Calculated properties

Calculations on Sr2HfPbO6 (P21/c) with HSE06 yield a unit-cell parameter a of 5.800 angstrom, a lattice parameter b of 5.877 angstrom, a c-axis length of 10.08 angstrom, a crystal density of 7.768 g/cc, an average nearest-neighbor distance ⟨dNN⟩ of 2.173 angstrom and an interaxial angle β in the conventional cell of 125.1 °. With HSE06, we obtain for a neutral Ag-on-Pt antisite in Pt2AgSn4 (R-3m) (28-atom cell, from the pure elements) (remark: doubtful: it includes the strain energy of another functional's geometry) a defect formation enthalpy ΔHf of 2.15 eV. With r2SCAN+SOC, we obtain for Sr substituting for In (site 1 of 3) in Pt3In2 (P63/mmc) (1 in 16) (remark: doubtful) a substitution energy of 0.29 eV. With r2SCAN, we obtain for NbPtPd4 (#65) a D(E) averaged from about 0.4 eV below to about 0.4 eV above EF of 0.652 states/eV per atom. Calculations on K substituting for Ba in Ba2Pd3Ga4Sn (C222) (1 in 6) with HSE06 yield a D(E) averaged from about 0.4 eV below to about 0.4 eV above EF of 0.406 states/eV per atom. With PBEsol, we obtain for a neutral Si vacancy (5-fold site) in EuRhSi3 (I4mm) (25-atom cell) a D(E) averaged from about 0.4 eV below to about 0.4 eV above EF of 1.480 states/eV per atom, a spin polarization around the Fermi energy of 75.24 %, a net μ_spin per cell of 33.3 μB and a maximum spin magnetic moment on a single atom of 6.616 μB. Calculations on VMnIrNi (#47) with N12 (remark: doubtful) yield a D(E) averaged from about 0.4 eV below to about 0.4 eV above EF of 0.960 states/eV per atom, a spin polarization around the Fermi energy of -10.37 % and a maximum spin magnetic moment on a single atom of 2.341 μB. Calculations on a (0001)-oriented film of CaY3 (approximately 11 Å in thickness, {0001}-oriented in the parent hexagonal frame, magnesium in place of the outermost calcium) with PBEsol yield an average nearest-neighbor distance ⟨dNN⟩ of 3.369 angstrom, a height difference Δz between the highest and lowest atoms of 8.409 angstrom and a separation between a replacement atom and the closest atom in the rest of the thin film of 3.290 angstrom. Calculations on a neutral Mg monovacancy (site 2 of 4) in Mg3Pd (#185) (24-atom supercell, Pd-rich conditions) with PBEsol yield a defect formation enthalpy ΔHf of 0.47 eV. With HISS, we obtain for the ordered In0.25Ga0.75 (100) surface (#139) (4.1 Å thick film) (remark: doubtful) a work function Φ of 4.14 eV. With HSE06, we obtain for the (110) surface of La3Cu (P4/mmm) (5.1 Å film) a work function Φ of 2.75 eV. Calculations on K incorporated on the Ba sublattice (14-fold site) in Ba5P4 (#64) (1/20 substitution) with MACE-MPA-0 (machine-learned potential) yield a substitution energy of 0.75 eV. With HSE06, we obtain for the Sc4FeRh3 (100) surface (#139) (11.2 Å thick film) a total magnetic moment per atom of 0.16 μ_B/atom. With PBEsol+U, we obtain for the CmCl3 (0001) surface (#176) (8.2 Å thick film) a total magnetic moment per atom of 1.75 μ_B/atom. With LDA, we obtain for 4Hb-TaSe2 (P63/mmc) a D(E) averaged from about 0.4 eV below to about 0.4 eV above EF of 0.522 states/eV per atom. With r2SCAN, we obtain for Zr2Ti2CuAg (#6) a V/N of 18.3 Å³/atom.